When an ordered monolayer of the phosphonic acid C18H39O3P (R-PO(OH)2 → RPO3H* + ½ H2, R = octadecyl) on clean cobalt (0001) surface (3.17 molecules per nm², 1 per cell) is calculated with optB88-vdW on rev-vdW-DF2 geometries (remark: not checked against measurements; uncertain by about 0.2 μB), the change in the ferromagnetic slab's spin moment on coating is 0.1 μB per molecule.
We ran BEEF-vdW on rev-vdW-DF2 geometries on an ordered monolayer of the alkyne C8H6 (R-C≡CH → RCC* + ½ H2, R = phenyl) on clean nickel (111) surface (4.81 molecules per nm², 2 per cell) (remark: not checked against measurements; uncertain by about 0.2 μB) and found that its change in the ferromagnetic slab's spin moment on coating is -1.2 μB per molecule.